## ordered PbS0.4Te0.6 (C2/m)
PET-OMat-S (machine-learned potential) results
volume: 31.9 Å³ per atom

## Cd3S2Se (Immm), at 1.5 GPa
CHGNet 0.3.0 (machine-learned potential) results
volume: 21.3 Å³ per atom

## BrCl2I3In2Mg2 (Fmmm)
hybrid DFT (HSE06) results
volume: 32.0 Å³ per atom

## Cd3Hg2SeTe4 (R3m)
HISS results
volume: 33.4 Å³ per atom